CuAl2 intermetallic (I4/mcm, tetragonal), V_Al–B complex, 4 Al and 4 Cu around the boron atom
functional: r2SCAN+rVV10 on rescaled r2SCAN geometries
remark: not checked against measurements
binding energy of interstitial boron to the vacancy excluding ZPE (positive for attraction): 0.61 eV
energy released when the vacancy captures an interstitial B atom (positive if exothermic, with r²SCAN zero-point correction): 0.63 eV

Si-H cleavage by OH⁻(aq) in SiH(SiH3)2-H (cluster model for Si), 1 further explicit water, etchant at 1 mol/L, associative path
functional: LC-ωPBE-D3(BJ)/SMD//B3LYP-D4
remark: this method missed its lab check; the change with temperature is unreliable; with so few waters the separated reactants lie too high, so the etchant seems too reactive
per-bond log10 TST rate (rate in s⁻¹) for 1 M etchant at T = 80 °C: 4.6

Σ5 (430)/(100)[001] asymmetric tilt grain boundary in diamond-cubic Ge
functional: r2SCAN meta-GGA
radius of the largest sphere that contains no nucleus: 2.65 angstrom

gaseous WF6(NCMe), NCMe: acetonitrile
functional: PBE0-D3(BJ)
shortest W–F bond distance between the central atom and a ligand: 1.822 angstrom
maximum W-F distance between the central atom and its ligands: 1.834 angstrom
W-L bond length (L bound through N): 4.154 angstrom
IAO net atomic charge on the central tungsten atom: 2.49 e
q(W) of the central atom from Bader analysis: 3.57 e

polar orthorhombic (space group No. 29) HfO2 co-substituted with Y (6.25% of cation sites) and Ti (3.12% of cation sites) plus compensating O-site vacancies (1.56% of O sites), stress-free, Hf29Y2TiO63 SQS supercell, one configuration
functional: DFT-LDA
remark: not checked against measurements
arithmetic mean of the Voigt and Reuss bulk moduli: 233 GPa
Hill average of the shear modulus, μH: 109 GPa

the reaction Si(CH3)(OC(CH3)(CHC(CH3)(O)))* → acac* + SiCH3* on Ru(0001), acac: acetylacetonate
functional: rev-vdW-DF2
remark: not checked against measurements
reaction energy E_rxn, non-interacting separate adsorbates: -0.06 eV

HCl adsorbed on bare ZrN(100), coverage 0.73 per nm², reacted: split into Cl (on Zr) and H (on Zr), 1 Cl-H bond opened
functional: RPBE
remark: the program warned about an electronic state
shortest Cl(adsorbate)-Zr(surface) bond length: 2.51 angstrom

underdense amorphous InGaZnO4 of density 5.53 g/cm³, In atom (bonded to 6 O; 3.50 Å from the defect) at an O vacancy (charge 0; the missing O was bonded to 3 In and 1 Ga; nearest metals In at 1.7 Å, Ga at 1.8 Å, In at 2.4 Å, In at 2.6 Å and Zn at 3.3 Å)
functional: r2SCAN meta-GGA
remark: not checked against measurements; a learned potential made the glass; with the core hole its sign may differ
initial-state In 1s core-level binding energy shift relative to the In average in the defect-free film: 0.01 eV
defect-induced initial-state shift in the In 1s binding energy of the same atom: 0.12 eV

hydroxylated monoclinic HfO2(-111) surface (2.3 terminal OH/nm², 2.3 bridging OH/nm²), surface O atom (bonded to 3 Hf, and to Hf of the adsorbate; 1.2 Å below the adsorbate-free surface's top heavy atom) beside the adsorbed product of the step (O)2Hf(NMe2)2* + H2O → (O)2Hf(NMe2)(OH)* + HNMe2 (earlier: Hf(NMe2)4 binds at O-H and loses NMe2 as HNMe2, then the grafted group loses NMe2 as HNMe2 to another O-H), surface coverage 0.76 nm⁻²
functional: r2SCAN ΔSCF on r2SCAN+rVV10 geometries
remark: its lab check passed, but had no case like this; the product may have lower forms
O 1s BE (vs. E_vac of the adsorbate-free surface, one-point calibration to experiment): 535.17 eV
O 1s binding energy shift relative to the substrate peak: -0.04 eV
initial-state part of BE(O 1s) − BE(substrate O 1s): 0.01 eV
O 1s final-state shift vs. the substrate line: -0.05 eV

gaseous AlMeBr2, name: dibromo(methyl)aluminium
functional: ωB97M-V without VV10//ωB97X-D3(BJ)
remark: not checked against measurements
static isotropic electronic polarizability α_iso: 12.0 Å^3

α-quartz SiO2, vacancy–hafnium complex (V(O)–Hf(Si)), overall spin moment 0 μB when the defect charge is 0, 1 μB when it is -1
functional: HISS
remark: the same atoms are lower as another defect; from an extrapolated curve; such barriers missed their lab check, and real ones can be far lower
classical barrier to electron trapping by the defect in charge state 0, from configuration-coordinate curves: 0.00 eV

Rh(CH2CHCHCH)Cp adsorbed on Rh(111)
functional: rev-vdW-DF2
nearest-neighbor distance from adsorbate Rh to surface Rh: 2.59 angstrom
shortest adsorbate-to-substrate C–Rh bond distance: 2.13 angstrom
longest Rh-C bond length in the adsorbate: 2.27 angstrom
maximum C–C bond distance in the adsorbate: 1.47 angstrom

monoclinic ZrO2 (P21/c), Ru on Zr's site, net spin 2 μB at charge +2 and 3 μB at charge +1
functional: HSE06 + one-dimensional multiphonon theory
remark: the spin is unsure; a lower electronic state was found; the host also self-traps holes; such values missed their lab check badly, and real capture can be far faster
σp (direct multiphonon, 300 K, q = +1): 8.2e-20 cm²
σp (direct multiphonon, 150 K, q = +1): 1.5e-21 cm²
σp (direct multiphonon, 450 K, q = +1): 5.1e-19 cm²
direct multiphonon rate coefficient for hole capture at T = 300 K into the defect with initial charge q = +1: 5.2e-13 cm³/s
local Arrhenius activation energy of the cross-section for capturing a hole at charge +1, near 300 K: 0.13 eV

H-covered 4H-SiC(0001) with bilayer steps, reaction Al(CH3)3(g) + H* → Al(CH3)2* + CH4(g) (exchange with a surface group; the two bonds swap partners) at a surface C atom at a step's edge, 2.62 nm² cell
functional: r2SCAN+rVV10
remark: not checked against measurements
precursor-state adsorption energy before reaction (negative = bound): -0.49 eV
overall reaction energy, from separated reactants to separated products: -0.64 eV
reaction energy from separated reactants to adsorbed products, before desorption: -0.75 eV
desorption energy of the gaseous product: 0.11 eV

CHCN* → CH* + CN* on Al-terminated RuAl(100)
functional: rev-vdW-DF2
remark: this method missed its lab check
reaction barrier measured from the adsorbed reactant: 1.95 eV

Mo (Im-3m, cubic), boron interstitial defect (B(i)), ground-state configuration, B adjacent to 6 Mo
functional: r2SCAN meta-GGA
minimum B-Mo distance: 1.99 angstrom
shortest distance from B to any Mo site of the undistorted host lattice: 1.58 angstrom

wurtzite CoO(0001) with 5.7 bridging OH per nm² (a model of cobalt's native oxide) versus amorphous SiO2 with 4.1 OH per nm², initial uptake of MoCl5 after the inhibitor acetylacetone (enol) (100 Pa; a layer with a one-molecule gap in each cell wherever it stays), precursor gas at 10 Pa
functional: transition-state theory on r2SCAN+rVV10 (no better than guessing on published processes)
remark: this method missed its lab check on sticking probabilities; first steps on ideal surfaces, not a film's selectivity; one patch of a glass that a learned potential made; the slab has a lower form; this approach missed its lab check on selectivity; uptake on SiO2 may be too low; uptake on oxidised Co may be too high
log10 of the uptake rate on oxidised Co over that on SiO2 at 250 °C: 1.0
log10 of the uptake rate on oxidised Co over that on SiO2 at 400 °C: 1.8

gas-phase dissociative electron attachment e⁻ + HiPr-fmd → (CH3)2CHNHCHNC(CH3)2 + H⁻, parent molecule: N,N'-diisopropylformamidine
functional: ωB97M-V//ωB97X-D3(BJ)
remark: not checked against measurements
Eth (thermochemical, 0 K): 2.83 eV

the reactant complex of the gas-phase reaction Ru(tmm)(CO)2 + Si(OOH)(OSiH3)3 → RuH(OOSi(OSiH3)3)(tmm)(CO)2, singlet; second reactant: a molecular model of a hydroperoxide; surface modeled: silica; tmm: trimethylenemethane
functional: ωB97X-D3(BJ)
Mayer bond order for the additional inter-reactant C-Si bond: 0.15
net Hirshfeld charge on the first reactant moiety: 0.17 e

perovskite-type SrTiO3 with 1 Sr atom and 1 O atom removed from a cell of 4 formula units, lowest-energy configuration found, zero stress, space group P1, pseudocubic axes with a ≤ b ≤ c
functional: r2SCAN+rVV10
remark: not checked against measurements; functionals disagree on whether it's polar; omits the quantum motion that keeps real SrTiO3 non-polar; includes local shifts around the defects
mean Ti polar displacement ⟨ua⟩: 0.061 angstrom
b component of the average Ti polar displacement: 0.032 angstrom
average c-axis polar displacement of titanium atoms: 0.158 angstrom

reaction Ni(Me-amd)* + H* → Ni* + HMe-amd* on Al/Ni-terminated NiAl(110), HMe-amd: N,N'-dimethylacetamidine, Me-amd: N,N'-dimethylacetamidinate
functional: rev-vdW-DF2
remark: this method puts whole depositions too far uphill
reaction energy E_rxn, non-interacting separate adsorbates: 0.57 eV

gas-phase dissociation Sn(NHMe)(NEtMe)⁺ → Sn(NHMe) + NEtMe⁺ (rearranged)
functional: ωB97M-V//ωB97X-D3(BJ)
remark: not checked against measurements
dissociation energy at 0 K: 0.64 eV

HfZrO4 (hafnium zirconium oxide) (Pc, monoclinic), copper-on-hafnium substitution (Cu(Hf)), polar orthorhombic phase, Hf and Zr in alternate (001) planes, charge +2, spin 3/2, about C1 symmetry, nucleus: Cu with 4 O at 1.80 to 1.87 Å, part of the defect, 2.78 Å from the atom with the most spin
functional: DD-PBE0 on HSE06 geometries
remark: a lower, rearranged state exists
N↑ − N↓ in the atom's Voronoi cell: 0.002 electrons

amorphous In-Ga-Zn oxide (In:Ga:Zn = 1:1:4), H atom (neighbours Ga at 1.59 Å (which has 3 O), In at 2.21 Å (5 O); nearest O at 2.54 and 2.57 Å) at interstitial H (charge -1; as H on metal; nearest metals Ga at 1.6 Å, In at 2.2 Å, Zn at 2.5 Å, In at 3.4 Å and Ga at 3.5 Å)
functional: r2SCAN meta-GGA
remark: such values missed their lab check, which had only other elements; a learned potential made the glass; usually not the lowest form at this charge; includes a lasting rearrangement of the glass
C_Q(²H): 0.078 MHz
quadrupole asymmetry parameter η: 0.06